1. CaFe3ZnAl in P2/m: PBEsol (remark: without LO-TO splitting) ω_max(Γ) 378 cm⁻¹